Calculated properties

monoclinic C1 F2 Lu1 Sc1 (C2/m) was studied in PET-MAD-S 1.6+D3(BJ) (machine-learned potential), where its volume equals 12.8 Å³/atom.